First-principles data

1. Zr4PtB6 (zirconium platinum boride) in Cmmm: r2SCAN meta-GGA density 8.02 g cm⁻³, decomposition energy ΔE_d (compound minus competing phases) 69 meV per atom, crystal binding energy relative to isolated atoms 6.98 eV per atom, electronic DOS g(E_F) 0.22 per eV per atom
2. HfSn3O5 (hafnium tin oxide) in Pca21: r2SCAN+rVV10 density 6.99 g cm⁻³, crystal binding energy relative to isolated atoms 5.70 eV per atom